DFT results

Calculations on neutral V_N (site 2 of 3) in scandium aluminum nitride ScAl5N6 in P-4m2, no. 115 (supercell of 48 atoms) with PBEsol (remark: doubtful: the cell isn't fully relaxed) yield a net spin magnetisation per cell of 0.097 Bohr magnetons and a maximum local spin moment of 0.004 Bohr magnetons. With r2SCAN, we obtain for neutral V_Sc (13-fold site) in Mg-Sc-Rh compound Mg3Sc4Rh in P4/mmm, no. 123 (supercell of 32 atoms) (remark: doubtful) a net spin magnetisation per cell of 2.812 Bohr magnetons.